DFT results

compound	method	remark	result
the reaction cyclo[CH2CH2CH2CH2CH2]* → cyclo[CH2CH2CH2CH2CH]* + H* on Ru(0001)	harmonic transition-state theory on r²SCAN+rVV10//rev-vdW-DF2	the same calculation in rev-vdW-DF2 missed its lab check on barriers	log10 of the forward rate constant in s⁻¹ at 200 °C 7.0; log10 of the forward rate constant in s⁻¹ at 300 °C 7.9; log10 of the forward rate constant in s⁻¹ at 400 °C 8.6; log₁₀(k_−1/s⁻¹), reverse step, per site with θ = 1 for each reacting adsorbate, T = 300 °C 4.3; log10 of the reaction probability per gas-surface collision at 300 °C -1.3
elementary step CHNH* + * → CH* + NH* on Mo(111)	harmonic transition-state theory on r²SCAN+rVV10//rev-vdW-DF2	the same calculation in rev-vdW-DF2 missed its lab check on barriers	log10 of the forward rate constant in s⁻¹ at 200 °C 8.6; log10 of the forward rate constant in s⁻¹ at 300 °C 9.4; log10 of the forward rate constant in s⁻¹ at 400 °C 9.9; log₁₀(k_−1/s⁻¹), reverse step, per site with θ = 1 for each reacting adsorbate, T = 300 °C 1.1